Simulation summary

Ti₃Ir₄In in P4/mmm, No. 123, Pb-on-In substitution (Pb_In), 1 in 4 by DFT-LDA (remark: doubtful: it includes the strain energy of another functional's geometry) → substitution energy 1.44 eV
CoPtCu₄Al in Pm, No. 6 by EAM (force field) → transverse speed of sound in a polycrystal 1.888 km/s, elastic Debye temperature 271.6 K
Pd3Ni3Ge2Si in P-62m, (10-10) surface, 5.4 Å film by GGA-PBEsol → density of states within about 0.2 eV of the Fermi level 0.513 states/eV per atom
Mo3VSeTe7 in P3m1, Br substituting for Te (site 6 of 7), 1 in 21 by CAM-B3LYP → net spin moment of the cell 2 μB, largest spin moment on one atom 1.120 μB
Cd6SSeTe4 in P3m1, P substituting for Te (site 3 of 4), 1 in 12 by r2SCAN+D4 (remark: doubtful) → theoretical widest gap near the Fermi level 0.529 eV
Au3In4Bi3 in P3m1 by r2SCAN meta-GGA → density of states within about 0.4 eV of the Fermi level 0.393 states/eV per atom
TiCuAl in P-6m2, neutral Al-on-Cu antisite, 36-atom cell by DFT-LDA → density of states within about 0.4 eV of the Fermi level 0.730 states/eV per atom
AgGa₄Al₃ in C2/m, No. 12, (010) slab, 5.8 Å film by optB88-vdW (remark: doubtful: the cells may differ in a second way, such as a distortion that only some of them made, so their differences needn't come from the stated change) → work function 4.22 eV